Computed values

neutral Ca atom interacting with a neutral Re atom in vacuum, lowest-energy electronic solution found, head-on encounter, energy as ECM
functional: scalar-relativistic MP2
remark: not checked against measurements
distance of closest approach at 300 eV: 0.845 angstrom